Simulation summary

gaseous LiCp, name: (cyclopentadienyl)lithium
functional: binary-encounter-Bethe (BEB) theory on Hartree-Fock orbitals with an ωB97M-V threshold
remark: not checked against measurements
Maxwellian electron-impact ionization rate coefficient at Te = 2 eV: 9.9e-16 m³/s
Maxwellian electron-impact ionization rate coefficient at Te = 3 eV: 5.4e-15 m³/s
Maxwellian electron-impact ionization rate coefficient at Te = 5 eV: 2.6e-14 m³/s
Maxwellian electron-impact ionization rate coefficient at Te = 10 eV: 1.1e-13 m³/s

gaseous MoCl4(OH), name: tetrachloro(hydroxo)molybdenum
functional: binary-encounter-Bethe (BEB) theory on Hartree-Fock orbitals with an ωB97M-V threshold
remark: not checked against measurements; its ionization threshold is unsure; Hartree-Fock's electronic state may differ from DFT's
Maxwellian electron-impact ionization rate coefficient at Te = 2 eV: 3.1e-16 m³/s
Maxwellian electron-impact ionization rate coefficient at Te = 3 eV: 2.8e-15 m³/s
Maxwellian electron-impact ionization rate coefficient at Te = 5 eV: 2e-14 m³/s
Maxwellian electron-impact ionization rate coefficient at Te = 10 eV: 1.1e-13 m³/s

gaseous SbFCl, name: chlorofluoroantimony
functional: binary-encounter-Bethe (BEB) theory on Hartree-Fock orbitals with an ωB97M-V threshold
remark: not checked against measurements
Maxwellian electron-impact ionization rate coefficient at Te = 2 eV: 2.8e-16 m³/s
Maxwellian electron-impact ionization rate coefficient at Te = 3 eV: 2e-15 m³/s
Maxwellian electron-impact ionization rate coefficient at Te = 5 eV: 1.2e-14 m³/s
Maxwellian electron-impact ionization rate coefficient at Te = 10 eV: 5.7e-14 m³/s

gaseous ZnFCl, name: chlorofluorozinc
functional: binary-encounter-Bethe (BEB) theory on Hartree-Fock orbitals with an ωB97M-V threshold
remark: not checked against measurements
Maxwellian electron-impact ionization rate coefficient at Te = 2 eV: 7.5e-17 m³/s
Maxwellian electron-impact ionization rate coefficient at Te = 3 eV: 8.2e-16 m³/s
Maxwellian electron-impact ionization rate coefficient at Te = 5 eV: 6.5e-15 m³/s
Maxwellian electron-impact ionization rate coefficient at Te = 10 eV: 3.9e-14 m³/s

gaseous NH2OH, name: hydroxylamine
functional: binary-encounter-Bethe (BEB) theory on Hartree-Fock orbitals with an ωB97M-V threshold
remark: not checked against measurements
Maxwellian electron-impact ionization rate coefficient at Te = 2 eV: 6.8e-17 m³/s
Maxwellian electron-impact ionization rate coefficient at Te = 3 eV: 6.1e-16 m³/s
Maxwellian electron-impact ionization rate coefficient at Te = 5 eV: 4.4e-15 m³/s
Maxwellian electron-impact ionization rate coefficient at Te = 10 eV: 2.5e-14 m³/s

gaseous AlH(SH), name: hydrido(sulfanyl)aluminium
functional: binary-encounter-Bethe (BEB) theory on Hartree-Fock orbitals with an ωB97M-V threshold
remark: not checked against measurements
Maxwellian electron-impact ionization rate coefficient at Te = 2 eV: 6.1e-16 m³/s
Maxwellian electron-impact ionization rate coefficient at Te = 3 eV: 3.6e-15 m³/s
Maxwellian electron-impact ionization rate coefficient at Te = 5 eV: 1.8e-14 m³/s
Maxwellian electron-impact ionization rate coefficient at Te = 10 eV: 7.5e-14 m³/s

gaseous PCl2(NEt2), name: dichloro(diethylamino)phosphine
functional: binary-encounter-Bethe (BEB) theory on Hartree-Fock orbitals with an ωB97M-V threshold
remark: not checked against measurements
Maxwellian electron-impact ionization rate coefficient at Te = 2 eV: 4.6e-16 m³/s
Maxwellian electron-impact ionization rate coefficient at Te = 3 eV: 3.8e-15 m³/s
Maxwellian electron-impact ionization rate coefficient at Te = 5 eV: 2.6e-14 m³/s
Maxwellian electron-impact ionization rate coefficient at Te = 10 eV: 1.4e-13 m³/s

gaseous Fe(allyl)2, name: bis(allyl)iron
functional: binary-encounter-Bethe (BEB) theory on Hartree-Fock orbitals with an ωB97M-V threshold
remark: not checked against measurements; Hartree-Fock's electronic state may differ from DFT's
Maxwellian electron-impact ionization rate coefficient at Te = 2 eV: 8.9e-16 m³/s
Maxwellian electron-impact ionization rate coefficient at Te = 3 eV: 5.1e-15 m³/s
Maxwellian electron-impact ionization rate coefficient at Te = 5 eV: 2.7e-14 m³/s
Maxwellian electron-impact ionization rate coefficient at Te = 10 eV: 1.2e-13 m³/s

gaseous ClCO, name: chloroformyl radical
functional: binary-encounter-Bethe (BEB) theory on Hartree-Fock orbitals with an ωB97M-V threshold
remark: not checked against measurements
Maxwellian electron-impact ionization rate coefficient at Te = 2 eV: 7.2e-17 m³/s
Maxwellian electron-impact ionization rate coefficient at Te = 3 eV: 6.9e-16 m³/s
Maxwellian electron-impact ionization rate coefficient at Te = 5 eV: 5.4e-15 m³/s
Maxwellian electron-impact ionization rate coefficient at Te = 10 eV: 3.2e-14 m³/s

gaseous BH(NHMe)2, name: bis(methylamino)borane
functional: binary-encounter-Bethe (BEB) theory on Hartree-Fock orbitals with an ωB97M-V threshold
remark: not checked against measurements
Maxwellian electron-impact ionization rate coefficient at Te = 2 eV: 3.5e-16 m³/s
Maxwellian electron-impact ionization rate coefficient at Te = 3 eV: 2.5e-15 m³/s
Maxwellian electron-impact ionization rate coefficient at Te = 5 eV: 1.5e-14 m³/s
Maxwellian electron-impact ionization rate coefficient at Te = 10 eV: 8.2e-14 m³/s

gaseous V(O)H2, name: dihydridooxovanadium
functional: binary-encounter-Bethe (BEB) theory on Hartree-Fock orbitals with an ωB97M-V threshold
remark: not checked against measurements; its ionization threshold is unsure; Hartree-Fock's electronic state may differ from DFT's
Maxwellian electron-impact ionization rate coefficient at Te = 2 eV: 2.1e-16 m³/s
Maxwellian electron-impact ionization rate coefficient at Te = 3 eV: 1.6e-15 m³/s
Maxwellian electron-impact ionization rate coefficient at Te = 5 eV: 9.4e-15 m³/s
Maxwellian electron-impact ionization rate coefficient at Te = 10 eV: 4.5e-14 m³/s

gaseous CHClBrI, name: bromochloroiodomethane
functional: binary-encounter-Bethe (BEB) theory on Hartree-Fock orbitals with an ωB97M-V threshold
remark: not checked against measurements
Maxwellian electron-impact ionization rate coefficient at Te = 2 eV: 4.7e-16 m³/s
Maxwellian electron-impact ionization rate coefficient at Te = 3 eV: 3.8e-15 m³/s
Maxwellian electron-impact ionization rate coefficient at Te = 5 eV: 2.3e-14 m³/s
Maxwellian electron-impact ionization rate coefficient at Te = 10 eV: 1.1e-13 m³/s

gaseous Sb(OH)2, name: dihydroxoantimony
functional: binary-encounter-Bethe (BEB) theory on Hartree-Fock orbitals with an ωB97M-V threshold
remark: not checked against measurements
Maxwellian electron-impact ionization rate coefficient at Te = 2 eV: 3.8e-16 m³/s
Maxwellian electron-impact ionization rate coefficient at Te = 3 eV: 2.3e-15 m³/s
Maxwellian electron-impact ionization rate coefficient at Te = 5 eV: 1.2e-14 m³/s
Maxwellian electron-impact ionization rate coefficient at Te = 10 eV: 5.5e-14 m³/s

gaseous SeHCl, name: chlorohydridoselenium
functional: binary-encounter-Bethe (BEB) theory on Hartree-Fock orbitals with an ωB97M-V threshold
remark: not checked against measurements
Maxwellian electron-impact ionization rate coefficient at Te = 2 eV: 2.7e-16 m³/s
Maxwellian electron-impact ionization rate coefficient at Te = 3 eV: 2e-15 m³/s
Maxwellian electron-impact ionization rate coefficient at Te = 5 eV: 1.2e-14 m³/s
Maxwellian electron-impact ionization rate coefficient at Te = 10 eV: 6e-14 m³/s

gaseous BFBr, name: bromofluoroboron
functional: binary-encounter-Bethe (BEB) theory on Hartree-Fock orbitals with an ωB97M-V threshold
remark: not checked against measurements
Maxwellian electron-impact ionization rate coefficient at Te = 2 eV: 1.8e-16 m³/s
Maxwellian electron-impact ionization rate coefficient at Te = 3 eV: 1.4e-15 m³/s
Maxwellian electron-impact ionization rate coefficient at Te = 5 eV: 8.9e-15 m³/s
Maxwellian electron-impact ionization rate coefficient at Te = 10 eV: 4.5e-14 m³/s

gaseous SnH2Me2, name: dihydridodimethyltin
functional: binary-encounter-Bethe (BEB) theory on Hartree-Fock orbitals with an ωB97M-V threshold
remark: not checked against measurements
Maxwellian electron-impact ionization rate coefficient at Te = 2 eV: 2.6e-16 m³/s
Maxwellian electron-impact ionization rate coefficient at Te = 3 eV: 2.3e-15 m³/s
Maxwellian electron-impact ionization rate coefficient at Te = 5 eV: 1.5e-14 m³/s
Maxwellian electron-impact ionization rate coefficient at Te = 10 eV: 7.9e-14 m³/s